DFT results

Formula	Space group	Case	Theory	Remark	Result
fct iron platinum	-	platinum-site gold (Au_Pt), 12.5% Au doping, +1.6% biaxial strain in the (001) plane	DFT-PBE	-	N(E) within ~0.4 eV of EF 0.779 states/eV per atom; spin polarization near EF -54.03 %; M_tot per cell 26.61 μ_B; largest local magnetic moment (spin contribution) 2.976 μ_B
intermetallic AgPd2AuSn2	P-3m1	-	TPSS	-	N(E) within ~0.4 eV of EF 0.302 states/eV per atom
intermetallic PdZnAl6	Pmmm	-	DFT-PBE	-	N(E) within ~0.4 eV of EF 0.341 states/eV per atom
ordered Ba0.75Sr0.25	P63/mmc	neutral barium vacancy defect (v_Ba), simulation box of 24 atoms	DFT-PBEsol	-	N(E) within ~0.4 eV of EF 1.688 states/eV per atom
GaAlNAs	Pmm2	-	AM05	-	N(E) within ~0.4 eV of EF 0.156 states/eV per atom
Ca2ZnGe3H2	Pm	-	DFT-PBEsol	-	N(E) within ~0.4 eV of EF 0.062 states/eV per atom
intermetallic Li3Ga2	R-3m	-	DFT-PBEsol	-	N(E) within ~0.4 eV of EF 0.179 states/eV per atom
intermetallic TiAl2	I41/amd	aluminum-site silicon (Si_Al) (next to 6 Al and 6 Ti), 1 in every 16 substituted	DFT (LDA)	-	N(E) within ~0.4 eV of EF 0.458 states/eV per atom
NbSSe	Pm	neutral selenium on the sulfur site (Se_S) (site 2 of 2), simulation box of 36 atoms	GFN1-xTB (tight binding)	-	N(E) within ~0.4 eV of EF 0.986 states/eV per atom
Pt2Si (diplatinum silicide)	I4/mmm	platinum-site iridium (Ir_Pt), 1 in every 16 substituted	DFT (LDA)	doubtful	N(E) within ~0.4 eV of EF 0.332 states/eV per atom
intermetallic Mg4Ag3Au	Im-3m	magnesium-site cadmium (Cd_Mg), 1 in every 16 substituted	DFT (r2SCAN)	doubtful	N(E) within ~0.4 eV of EF 0.305 states/eV per atom
ordered Sn0.125Si0.375Ge0.5	P3m1	tin-site aluminum (Al_Sn), 1 in every 4 substituted	DFT-PBEsol	-	N(E) within ~0.4 eV of EF 0.090 states/eV per atom
iron indium carbide (Fe3InC)	Pm-3m	indium-site aluminum (Al_In), dopant: Al, 25%	DFT-PBEsol	-	N(E) within ~0.4 eV of EF 1.004 states/eV per atom; spin polarization near EF -38.80 %; M_tot per cell 12.53 μ_B; largest local magnetic moment (spin contribution) 1.113 μ_B
InGaNAs	P3m1	neutral nitrogen vacancy defect (v_N), simulation box of 36 atoms	DFT-PBEsol	-	N(E) within ~0.4 eV of EF 0.155 states/eV per atom
LaFe4Sb12	Im-3	Ru substituting for Fe, 25% Ru	PW91	doubtful	N(E) within ~0.4 eV of EF 0.344 states/eV per atom; spin polarization near EF -25.50 %
niobium tungsten selenide (NbWSe4)	P-6m2	selenium-site bismuth (Bi_Se) (next to 3 Nb), dopant: Bi, 6.25%	rev-vdW-DF2	-	N(E) within ~0.4 eV of EF 0.356 states/eV per atom